[HSE06] Pb2Bi2S3Po2 in P-3m1, Sb substituting for Po, 1 in 8: calculated widest DOS gap near the Fermi level EF = 0.528 eV, calculated gap between the highest occupied and lowest unoccupied levels = 0.000 eV
[HSE06] Cs2PbF6(11-20) slab in P-3m1, 6.4 Å thick film: average nearest-neighbor distance = 2.247 Å, film thickness (nucleus to nucleus) = 5.462 Å, minimum interatomic distance = 2.031 Å
[LDA] Ga8Te2Se5S in P1, Te-site Bi (Bi_Te) (site 2 of 2), 1-in-4 replacement (remark: doubtful: it includes the strain energy of another functional's geometry): substitution energy E_sub = 1.12 eV
[SevenNet-l3i5 (machine-learned potential)] LaYRuCu(110) slab in F-43m, 4.9 Å thick film: surface energy σ = 0.41 J/m²
[HSE12s] Mg2Rh2Zn(100) slab in P4/mbm, 12.9 Å thick film: calculated E_gap = 0.00 eV
[vdW-DF] HgP2(001) slab in P4_32_12, 9.8 Å thick film: E_vac − E_CBM = 3.04 eV
[PBEsol] Mg2Y6C in C2/m: a-axis lattice constant = 12.04 Å, unit-cell edge length b = 6.986 Å, cell parameter along the c axis = 6.968 Å, theoretical density = 4.127 g cm⁻³, average nearest-neighbor distance = 2.591 Å, cell angle beta (conventional cell) = 125.3 °
[HSE06] Ni5Cu4(001) slab in I4/mmm, 5.2 Å thick film (remark: doubtful: the cells may be in different spin or electronic states, so their differences needn't come from the stated change): net magnetization = 0.52 Bohr magnetons per atom
[PET-OMat-S (machine-learned potential)] SrRh2Sn2 in I4/mmm: compression modulus = 71 GPa
[HSEsol] orthorhombic barium vanadium sulfide(010) slab, 17.1 Å thick film: net magnetization = 0.16 Bohr magnetons per atom
[optB88-vdW] WIrO4 in Cmmm: near-Fermi-level density of states (DOS, window half-width ≈ 0.4 eV) = 0.304 states/eV per atom
[PBEsol] BaAuZnIn(11-20) slab in R3m, 9.1 Å thick film: near-Fermi-level density of states (DOS, window half-width ≈ 0.2 eV) = 0.566 states/eV per atom
[PBEsol] Rh3Ni2Pt2 in Cmcm: net magnetization = 0.34 Bohr magnetons per atom
[r2SCAN] Sr2MgRhO6 in I4/m, neutral O vacancy (V_O) (4-fold site), 30-atom simulation cell, with respect to the elemental phases (remark: not the ground state; doubtful): E_f = 1.54 eV
[PBEsol] RbAlS2(110) slab in Ama2, 5.2 Å thick film: surface energy σ = 0.52 J/m²
[MACE-MPA-0 (machine-learned potential)] Ta6WCo5 in Immm (remark: not the ground state): cell volume per atom = 14.8 Å3/atom
[PBEsol] BaCuBiAs in P4/nmm: enthalpy of formation = -0.56 eV per atom
[PET-OMAD-S (machine-learned potential)] Ti2CSb in R-3m, C-site N (N_C), 1-in-7 replacement: substitution energy E_sub = -1.72 eV
[r2SCAN+rVV10] W6Ni7 in R-3m: near-Fermi-level density of states (DOS, window half-width ≈ 0.4 eV) = 1.010 states/eV per atom
[r2SCAN+D3(BJ)] In3Se4 in C2/m: near-Fermi-level density of states (DOS, window half-width ≈ 0.4 eV) = 0.166 states/eV per atom
[rVV10] TaWS3Te in Cm: enthalpy of formation = -0.76 eV per atom
[r2SCAN] Pd2GeO6, neutral O vacancy (V_O) (next to 1 Ge and 2 Pd) in a sheet, 27 atoms/cell (remark: doubtful): E_vac − E_CBM = 6.58 eV
[r2SCAN] Co3Pt5 in P4/mmm, Pd substituting for Pt (site 3 of 3), 20% Pd: a-axis lattice constant = 2.704 Å, cell parameter along the c axis = 15.11 Å, mean distance between the dopant and its 12 nearest neighbours = 2.724 Å, relative change in volume per atom = -0.352 %
[r2SCAN+SOC] PtAuGa2 in P-3m1, Au-site Ag (Ag_Au), 1-in-9 replacement (remark: doubtful: it includes the strain energy of another functional's geometry): substitution energy E_sub = 0.61 eV